compound  symmetry  functional  bandgap calculated with spin–orbit coupling (SOC) [eV]  ρ_calc [g/cm3]  formation energy with respect to competing phases [meV atom⁻¹]
Li5Sc4WIr4CuSn5  I-4, no. 82  r2SCANh  1.24  9.32  -18